Calculated properties

When Ca6PtI10 in P-1 is calculated with r²SCAN+rVV10, the volume per atom is 38.4 Å^3/atom.
We ran DFT-HSE06 on Ba3Si6O9N4 in P3 and found that its computed minimum vertical gap between the valence and conduction bands is 6.33 eV and its computed band gap in the presence of spin-orbit coupling is 6.05 eV.
When Cu2Si2As2SeS in Pm is calculated with DFT-r2SCAN, the net spin moment is 0.00 μ_B/atom.
When Cs3TaO5 in Cm is calculated with DFT-HSE06, the computed minimum vertical gap between the valence and conduction bands is 5.28 eV and the computed band gap in the presence of spin-orbit coupling is 5.24 eV.
When Al3In11MgEuF24 in Cmmm is calculated with HSEsol, the D_calc is 4.81 g/cm3 and the ΔE vs. competing phases is 147 meV per atom.
When SbP8 in P-1 is calculated with r²SCAN+rVV10, the shear modulus G is 20 GPa and the modulus of elasticity is 50 GPa.
When V7NbTi6S26 in P-3 is calculated with DFT-r2SCAN, the B_0 is 46 GPa.
When rocksalt BaO in Fm-3m is calculated with r²SCAN+rVV10, the shear modulus G is 38 GPa and the modulus of elasticity is 99 GPa. Experimentally, BaO (Fm-3m) has a shear modulus of 35.37 GPa (rock salt, 298 K, adiabatic, Hill average of single-crystal constants, ultrasonic pulse).